Calculated properties

FrTl2Cl3 [I4/mmm]
functional: GGA-PBEsol
heat of formation: -1.3 eV/atom

InBa3Se4Br [Fmmm]
functional: HSE
calculated widest gap in the density of states around EF: 3.187 eV
calculated E_gap (HOMO-LUMO): 3.187 eV

LaPt [Cmcm], neutral La-on-Pt antisite, 24-atom cell
functional: GGA-PBEsol
N(E) within ~0.4 eV of EF: 0.756 states/eV per atom

Nb6O [C2/m], neutral V(O), 28 atoms/cell
functional: r²SCAN
mean outward displacement of first-shell atoms from the defect site: -0.070 Å
maximum host-atom displacement Δr_max: 0.329 Å

Bi3Ga3Sc10 [P-62m], neutral Sc(Bi), 32-atom supercell, referenced to the pure elements
functional: r²SCAN
ΔEf: 3.1 eV

(110) Al4InY5 surface [P4/mmm], film thickness 5.1 Å
functional: PET-OMAD-S (machine-learned potential)
surface energy γ: 1.1 J/m^2

Cr3N2, (0001) film, t ≈ 7 Å, outermost N atoms replaced with O
functional: HSE
N(E) within ~0.2 eV of EF: 0.664 states/eV per atom

ZnHgCd2Te4 [Pm], neutral V(Te) (next to 3 Cd and 1 Zn), 32-atom supercell, referenced to the pure elements
functional: HSE
remark: doubtful: it includes the strain energy of another functional's geometry
ΔEf: 2.8 eV